Q: What does HSE06 on r²SCAN geometries give for an In atom (bonded to 6 O at 2.13 to 2.32 Å) in amorphous ternary oxide containing indium and zinc in a mole ratio of 2 to 1 (melt-quench model no. 6, without defects) (remark: such values missed their lab check, which had only other elements; a learned potential made the glass)?
A: The ¹¹⁵In quadrupolar coupling constant C_Q is -182 MHz.

Q: What does r2SCAN meta-GGA give for an In atom (bonded to 6 O; 3.84 Å from the defect) at an O vacancy holding one H (charge -1; as H on metal; the missing O was bonded to 1 In and 2 Ga; nearest metals In at 1.5 Å, Ga at 2.1 Å, Ga at 2.1 Å, In at 3.2 Å and Ga at 3.4 Å) in amorphous ternary oxide containing indium and gallium in a mole ratio of 2 to 1 (remark: such values missed their lab check, which had only other elements; a learned potential made the glass; the structure isn't a minimum in HSE06; it may ionize in a larger cell; metals trap two of the electrons, and in HSE06 such forms are almost never as stable as charge +1)?
A: The ¹¹⁵In quadrupolar coupling constant C_Q is 336 MHz and the quadrupolar asymmetry parameter ηQ is 0.23.

Task: estimate the LAK on r²SCAN geometries result for an In atom (neighbours O at 2.10, 2.18, 2.21, 2.25 and 2.43 Å; H at 1.83 Å; nearest metal Zn at 3.14 Å; 1.83 Å from the defect) at an O vacancy holding two H (charge 0; as two H on metals; the missing O was bonded to 2 Ga and 1 Zn; nearest metals Ga at 1.6 Å, Ga at 2.1 Å, Zn at 2.1 Å, Ga at 3.2 Å and In at 3.5 Å) in amorphous oxide with a metal composition of In:Ga:Zn = 10:1:1 (remark: such values missed their lab check, which had only other elements; a learned potential made the glass; includes a lasting rearrangement of the glass).
Answer: ¹¹⁵In quadrupolar coupling constant C_Q 151 MHz and quadrupolar asymmetry parameter ηQ 0.65

Task: estimate the HSE06 on r²SCAN geometries result for an In atom (bonded to 6 O at 2.13 to 2.30 Å) in amorphous In-Zn oxide (In:Zn = 5:1) (defect-free, quenched sample 5) (remark: such values missed their lab check, which had only other elements; a learned potential made the glass).
Answer: ¹¹⁵In quadrupolar coupling constant C_Q 152 MHz

Task: estimate the HSE06 on r²SCAN geometries result for an In atom (bonded to 5 O; to 6 O without the defect; 2.61 Å from the defect) at an O vacancy (charge +2; the missing O was bonded to 4 In; nearest metals In at 2.1 Å, In at 2.2 Å, In at 2.4 Å, In at 2.6 Å and In at 3.5 Å) in amorphous ternary oxide containing indium and gallium in a mole ratio of 3 to 1 (remark: such values missed their lab check, which had only other elements; a learned potential made the glass; the structure isn't a minimum in HSE06).
Answer: ¹¹⁵In quadrupolar coupling constant C_Q 376 MHz

Task: estimate the LAK on r²SCAN geometries result for an In atom (with a share of the trapped electrons; neighbours O at 2.18, 2.20, 2.28, 2.45 and 2.45 Å; nearest metal Ga at 2.65 Å; 4.14 Å from the defect) at interstitial H (charge -1; as a hydroxyl; nearest metals Ga at 2.4 Å, Zn at 2.6 Å, In at 2.8 Å, Ga at 3.0 Å and Ga at 3.1 Å) in amorphous oxide with a metal composition of In:Ga:Zn = 2:3:1 (remark: such values missed their lab check, which had only other elements; a learned potential made the glass; metals trap two of the electrons, and in HSE06 such forms are almost never as stable as charge +1; includes a lasting rearrangement of the glass).
Answer: ¹¹⁵In quadrupolar coupling constant C_Q -362 MHz and quadrupolar asymmetry parameter ηQ 0.37

Task: estimate the r2SCAN meta-GGA result for an In atom (bonded to 7 O; 2.95 Å from the defect) at interstitial H (charge -1; as H on metal; nearest metals Zn at 1.6 Å, In at 1.9 Å, Ga at 2.8 Å, In at 2.9 Å and Ga at 3.0 Å) in amorphous oxide with a metal composition of In:Ga:Zn = 4:1:1 (remark: such values missed their lab check, which had only other elements; a learned potential made the glass; usually not the lowest form at this charge; includes a lasting rearrangement of the glass).
Answer: ¹¹⁵In quadrupolar coupling constant C_Q 236 MHz and quadrupolar asymmetry parameter ηQ 0.86

Task: estimate the r2SCAN meta-GGA result for an In atom (with a share of the trapped electrons; neighbours O at 2.10, 2.28 and 2.33 Å; H at 1.86 Å; nearest metal Ga at 2.60 Å; 1.84 Å from the defect) at an O vacancy with one H 2.3 Å away (charge -1; as H on metal; the missing O was bonded to 2 In and 2 Ga; the metals nearest to the vacant site are In at 1.8 Å, Ga at 2.2 Å, In at 2.4 Å, Ga at 2.4 Å and In at 2.8 Å) in amorphous oxide with a metal composition of In:Ga:Zn = 3:2:1 (remark: such values missed their lab check, which had only other elements; a learned potential made the glass; metals trap two of the electrons, and in HSE06 such forms are almost never as stable as charge +1).
Answer: ¹¹⁵In quadrupolar coupling constant C_Q -371 MHz and quadrupolar asymmetry parameter ηQ 0.42

Task: estimate the r2SCAN meta-GGA result for an In atom (bonded to 6 O; 3.14 Å from the defect) at an O vacancy (charge +2; the missing O was bonded to 1 In and 2 Ga; nearest metals Ga at 1.8 Å, Ga at 2.3 Å, In at 2.5 Å, In at 3.1 Å and In at 3.4 Å) in amorphous ternary oxide containing indium and gallium in a mole ratio of 1 to 1 (remark: such values missed their lab check, which had only other elements; a learned potential made the glass).
Answer: ¹¹⁵In quadrupolar coupling constant C_Q -245 MHz and quadrupolar asymmetry parameter ηQ 0.57

Q: What does HSE06 on r²SCAN geometries give for an In atom (bonded to 5 O at 2.08 to 2.33 Å) in amorphous oxide with a metal composition of In:Ga:Zn = 5:1:6 (melt-quench model no. 5, without defects) (remark: such values missed their lab check, which had only other elements; a learned potential made the glass)?
A: The ¹¹⁵In quadrupolar coupling constant C_Q is 321 MHz.

Task: estimate the HSE06 on r²SCAN geometries result for an In atom (bonded to 5 O; to 6 O without the defect; 2.72 Å from the defect) at an O vacancy holding one H (charge +1; as H on metal; the missing O was bonded to 1 In and 3 Ga; nearest metals Ga at 1.9 Å, Ga at 1.9 Å, Ga at 2.4 Å, In at 2.7 Å and Ga at 3.2 Å) in amorphous In-Ga oxide (In:Ga = 1:2) (remark: such values missed their lab check, which had only other elements; a learned potential made the glass).
Answer: ¹¹⁵In quadrupolar coupling constant C_Q 238 MHz

Q: What does LAK on r²SCAN geometries give for an In atom (bonded to 5 O; 3.94 Å from the defect) at interstitial H (charge -1; as a hydroxyl; nearest metals In at 2.5 Å, Zn at 2.7 Å, Zn at 2.7 Å, In at 3.6 Å and Ga at 3.6 Å) in amorphous InGaZnO4 of low density (4.75 g/cm³) (remark: such values missed their lab check, which had only other elements; a learned potential made the glass; metals trap two of the electrons, and in HSE06 such forms are almost never as stable as charge +1)?
A: The ¹¹⁵In quadrupolar coupling constant C_Q is 94 MHz.

Task: estimate the HSE06 on r²SCAN geometries result for an In atom (bonded to 5 O; 3.22 Å from the defect) at interstitial H (charge -1; as H on metal; nearest metals In at 1.7 Å, In at 3.1 Å, In at 3.1 Å, In at 3.2 Å and In at 3.5 Å) in In2O3 with an amorphous structure (remark: such values missed their lab check, which had only other elements; a learned potential made the glass; usually not the lowest form at this charge; includes a lasting rearrangement of the glass).
Answer: ¹¹⁵In quadrupolar coupling constant C_Q 382 MHz

Task: estimate the r2SCAN meta-GGA result for an In atom (bonded to 6 O at 2.06 to 2.63 Å) in amorphous oxide with a metal composition of In:Ga:Zn = 2:1:3 (melt-quench model no. 3, without defects) (remark: such values missed their lab check, which had only other elements; a learned potential made the glass; the sign means little, as η is near 1).
Answer: ¹¹⁵In quadrupolar coupling constant C_Q 323 MHz and quadrupolar asymmetry parameter ηQ 0.95

Task: estimate the HSE06 on r²SCAN geometries result for an In atom (bonded to 6 O; 2.66 Å from the defect) at interstitial H (charge +1; as a hydroxyl; nearest metals In at 2.5 Å, Ga at 2.6 Å, In at 2.7 Å, In at 2.7 Å and In at 2.7 Å) in amorphous In-Ga-Zn oxide (In:Ga:Zn = 3:1:1) (remark: such values missed their lab check, which had only other elements; a learned potential made the glass).
Answer: ¹¹⁵In quadrupolar coupling constant C_Q 164 MHz

Q: What does HSE06 on r²SCAN geometries give for an In atom (bonded to 5 O at 2.11 to 2.23 Å) in amorphous oxide with a metal composition of In:Ga:Zn = 5:1:3 (melt-quench model no. 6, without defects) (remark: such values missed their lab check, which had only other elements; a learned potential made the glass; the sign means little, as η is near 1)?
A: The ¹¹⁵In quadrupolar coupling constant C_Q is 177 MHz.